Simulation summary

Boltzmann equation in r²SCAN+U+rVV10 predicts that orthorhombic TiGeO4 [Cmmm, orthorhombic] has a proportion of κ_lat due to intermode phonon tunnelling at 300 K (Boltzmann transport, r²SCAN+U) of 1.70 %, a lattice thermal conductivity along the least conductive direction at 300 K (BTE, r2SCAN+U) of 19.05 W/(m·K), a lattice thermal conductivity anisotropy κ_max/κ_min at 300 K (r2SCAN+U, BTE) of 1.77, a mean relative phonon linewidth at 300 K (BTE, r2SCAN+U) of 1.79 % and an average κL at 300 K (r2SCAN+U+vdW) of 24.72 W/(m·K).

r²SCAN predicts that hexagonal Ti5Si3B [P63/mcm, hexagonal] has an atomic volume of 13.9 A^3/atom.

HSE predicts that α-zinc pyrovanadate has a calculated smallest direct gap of 4.10 eV.

r²SCAN gives cubic Sc3BSb [Pm-3m, cubic] an atomic volume of 19.8 A^3/atom.